{"compound": "α-quartz SiO2", "space_group": "P3221", "system": "C on Si's site next to interstitial Cu, charge 0, spin 1/2, about C2 symmetry, nucleus: Cu with 2 O at 1.78 Å and 1 C at 1.91 Å, part of the defect and with the most spin", "method": "DD-PBE0 on HSE06 geometries", "remark": "transition-metal guests' couplings missed their lab check; much of the isotropic part may be the PAW potential's error; the orbital term is left out, and may be large", "⁶³Cu isotropic hyperfine constant [MHz]": -238}